First-principles data

[r2SCAN+rVV10] shorted FeCAP made of (111)-oriented Pca21 Hf0.5Zr0.5O2 and Ru(0001) electrodes, 6 cation planes thick, ordered alloy, hcp Ru strained to fit the film, abrupt single-domain model, polarization counted from cubic fluorite, polarized from bottom to top, with one added H atom just above cation plane 4 from the bottom (by its place in the cubic fluorite), one per 45 Å², neutral cell, planes counted from the interface that the polarization points away from (remark: not checked against measurements): mean cation Bader charge q_Bader in cation plane 1 = 2.56 e, mean cation Bader charge q_Bader in cation plane 2 = 2.67 e, mean cation Bader charge q_Bader in cation plane 3 = 2.67 e, mean cation Bader charge q_Bader in cation plane 4 = 2.67 e, mean cation Bader charge q_Bader in cation plane 5 = 2.66 e, mean cation Bader charge q_Bader in cation plane 6 = 2.47 e